Q: What does r2SCAN give for Ga2Mg3Ba in C2/m?
A: The cell volume per atom is 25.6 Å³ per atom.

Q: What does PBEsol give for a neutral Pb vacancy defect (site 2 of 2) in Pb2InLiO6 in R3 (30-atom cell)?
A: The total magnetization of the cell is 4 μB and the maximum local spin moment is 0.736 μB.

Task: estimate the rVV10 result for Br substituting for Te (next to 2 Mo and 1 Re) in ReVMo2Te8 in Pmm2 (12.5% Br) (remark: doubtful).
Answer: total magnetization of the cell 0.736 μB

Q: What does r2SCAN give for a sheet of Ni2Al2Se5 in P-3m1 (1 layer) (remark: not the ground state; doubtful)?
A: The work function φ is 3.87 eV.